{"formula": "Au2S4SnTl2", "sg": "Ibam, no. 72", "xc": "HSEsol", "computed minimum direct energy gap [eV]": 1.973}